Simulation summary

Within r²SCAN+rVV10, non-crystalline GaTeS (atomic ratio Ga:Te:S = 8:56:36) (remark: a learned potential made the glass) is found to have a mass density (ρ) of 4.727 g/cm^3, a modulus of elasticity of 19.9 GPa, an average atomic coordination of 2.29, an avg. bond length of 2.533 angstrom and a formation energy per atom of -0.0306 eV atom⁻¹.
non-crystalline In–Ge–W–O (17.3 at.% In, 9.8 at.% Ge, 6.8 at.% W and 66 at.% O) was studied in r²SCAN+rVV10 (remark: a learned potential made the glass), where its mass density (ρ) equals 6.240 g/cm^3, its modulus of elasticity equals 81.3 GPa, its average number of nearest neighbors per cation equals 5.27, its avg. bond length equals 2.003 angstrom and its formation energy per atom equals -1.91 eV atom⁻¹.
non-crystalline GeAsSe (atomic ratio Ge:As:Se = 18:26:56) was studied in r²SCAN+rVV10 (remark: a learned potential made the glass), where its mass density (ρ) equals 4.354 g/cm^3, its modulus of elasticity equals 18.3 GPa, its average atomic coordination equals 2.62, its avg. bond length equals 2.413 angstrom and its formation energy per atom equals -0.104 eV atom⁻¹.
non-crystalline AsSbTeS (atomic ratio As:Sb:Te:S = 20:41:27:12) was studied in r²SCAN+rVV10 (remark: a learned potential made the glass), where its mass density (ρ) equals 5.496 g/cm^3, its modulus of elasticity equals 22.8 GPa, its average atomic coordination equals 2.74, its avg. bond length equals 2.740 angstrom and its formation energy per atom equals 0.0184 eV atom⁻¹.
Within r²SCAN+rVV10, amorphous Si14Ge5Te45Se36 (remark: a learned potential made the glass) is found to have a mass density (ρ) of 4.584 g/cm^3, a modulus of elasticity of 16.4 GPa, an average atomic coordination of 2.45, an avg. bond length of 2.511 angstrom and a formation energy per atom of -0.125 eV atom⁻¹.
Within r²SCAN+rVV10, non-crystalline GeSbSe (atomic ratio Ge:Sb:Se = 5:25:70) (remark: a learned potential made the glass) is found to have a mass density (ρ) of 4.905 g/cm^3, a modulus of elasticity of 18.5 GPa, an avg. bond length of 2.557 angstrom and a formation energy per atom of -0.121 eV atom⁻¹.
Within r²SCAN+rVV10, non-crystalline Si–O–N (38.3 at.% Si, 32.1 at.% O and 29.6 at.% N) (remark: a learned potential made the glass) is found to have a mass density (ρ) of 2.768 g/cm^3, a modulus of elasticity of 161 GPa, an average number of nearest neighbors per cation of 4.01, an avg. bond length of 1.691 angstrom and a formation energy per atom of -1.93 eV atom⁻¹.
Within r²SCAN+rVV10, non-crystalline SbSe (atomic ratio Sb:Se = 42:58) (remark: a learned potential made the glass) is found to have a mass density (ρ) of 5.234 g/cm^3, a modulus of elasticity of 19.7 GPa, an average atomic coordination of 2.58, an avg. bond length of 2.655 angstrom and a formation energy per atom of -0.179 eV atom⁻¹.
a-FeCoB (atomic ratio Fe:Co:B = 40:39:21) was studied in r2SCAN (remark: a learned potential made the glass), where its mass density (ρ) equals 7.790 g/cm^3, its average atomic coordination equals 12.2, its avg. bond length equals 2.436 angstrom and its formation energy per atom equals 0.00922 eV atom⁻¹.
Within r²SCAN+rVV10, amorphous Zn56Sn44 oxide (remark: a learned potential made the glass) is found to have a mass density (ρ) of 6.145 g/cm^3, a modulus of elasticity of 110 GPa, an average number of nearest neighbors per cation of 4.98, an avg. bond length of 2.031 angstrom and a formation energy per atom of -1.67 eV atom⁻¹.
Within r²SCAN+rVV10, amorphous Ta57Ti28Bi15 oxide (remark: a learned potential made the glass) is found to have a mass density (ρ) of 6.937 g/cm^3, a modulus of elasticity of 85.2 GPa, an average number of nearest neighbors per cation of 5.55, an avg. bond length of 2.004 angstrom and a formation energy per atom of -2.91 eV atom⁻¹.
amorphous As40Se60 was studied in r²SCAN+rVV10 (remark: a learned potential made the glass), where its mass density (ρ) equals 4.395 g/cm^3, its modulus of elasticity equals 15.1 GPa, its average atomic coordination equals 2.40 and its formation energy per atom equals -0.0329 eV atom⁻¹.